We ran DFT (PBEsol) on a SrTiO<sub>3</sub>–SrZrO<sub>3</sub> perovskite superlattice with (110) orientation (repeating sequence of 3 then 1 cation planes, unstressed cell) (remark: not checked against measurements) and found that its formation energy relative to 0.75 perovskite SrTiO<sub>3</sub> + 0.25 perovskite SrZrO<sub>3</sub> is 72.1 meV per formula unit.